Simulation summary

monoclinic Sn₃Si₂GeO₁₂ in P2, no. 3, at 2.5 GPa / PET-OMAD-S (machine-learned potential) (remark: without LO-TO splitting) / maximum zone-center phonon frequency (no LO-TO splitting): 1004 cm⁻¹
monoclinic ordered Cd₀.₅Hg₀.₅S in Cm, no. 8, uniaxially strained by -0.5% along [100] / PBEsol / computed band-gap energy: 0.24 eV
In2Ga2PSb3 in R3m / revPBE / computed band-gap energy: 0.00 eV
cubic Li₃NbS₄ in P-43m, no. 215, keeping the Li₃CrS₄ lattice / r²SCAN / polycrystalline Poisson's ratio ν (Hill average): 0.305 / aggregate compressional wave velocity VP: 3.561 km/s / aggregate shear-wave velocity VS: 1.885 km/s / θD from elastic constants: 212.8 K